Simulation summary

Task: estimate the r2SCAN result for Mg<sub>5</sub>In<sub>2</sub>Ga<sub>4</sub>O<sub>24</sub>P<sub>4</sub> (space group C2/m).
Answer: formation energy from the elements -2.5 eV atom⁻¹